DFT results

[HSE06] Sc2HfGa (P4/mmm): density of states N(E) averaged over approximately EF ± 0.2 eV = 0.715 states/eV per atom
[WC] (010) Y2Rh2Zn surface (C2/c), 10.6 Å thick film: density of states N(E) averaged over approximately EF ± 0.2 eV = 0.589 states/eV per atom
[HISS] Ba2Cd (I4/mmm), (110) surface, 14.8 Å film: density of states N(E) averaged over approximately EF ± 0.2 eV = 0.988 states/eV per atom
[PBEsol] (110) La3ZnIn2 surface (P4/mmm), 8.0 Å thick film: density of states N(E) averaged over approximately EF ± 0.2 eV = 1.290 states/eV per atom
[r2SCAN-L] RhCo2Pt (I-4m2): density of states N(E) averaged over approximately EF ± 0.2 eV = 0.972 states/eV per atom, average Fermi velocity = 2.931 10⁵ m/s, spin polarisation near the Fermi level = -48.40 %, highest spin magnetic moment among all atomic sites = 1.946 Bohr magnetons
[PBEsol] (100) BaScP surface (P4/nmm), 10.5 Å thick film: density of states N(E) averaged over approximately EF ± 0.2 eV = 1.251 states/eV per atom
[r2SCAN] (100) ScAlGe surface (Cmcm), 3.9 Å thick film: density of states N(E) averaged over approximately EF ± 0.2 eV = 0.575 states/eV per atom
[PBEsol] (101) Y3CuZn2 surface (P4/mmm), 13.2 Å thick film: density of states N(E) averaged over approximately EF ± 0.2 eV = 0.925 states/eV per atom
[LDA] (11-20) AuAg3In surface (R3m), 10.4 Å thick film: density of states N(E) averaged over approximately EF ± 0.2 eV = 0.384 states/eV per atom
[LDA] (101) BaSr2In3 surface (P4/mmm), 7.7 Å thick film: density of states N(E) averaged over approximately EF ± 0.2 eV = 0.651 states/eV per atom
[r2SCAN] (110) La3Ga2Ge4 surface (C2/m), 12.0 Å thick film: density of states N(E) averaged over approximately EF ± 0.2 eV = 0.345 states/eV per atom
[optB88-vdW] (11-20) TaW2MoP4 surface (P-6m2), 8.1 Å thick film: density of states N(E) averaged over approximately EF ± 0.2 eV = 0.825 states/eV per atom